Calculated properties

r2SCAN+rVV10 predicts that a surface Al atom (bonded to 12 Al; 2.3 Å below the surface's top heavy atom; one of 16 alike) of bare Al(111) has a minimum Al–Al bond length of 2.80 angstrom and a longest Al–Al bond length of 2.83 angstrom.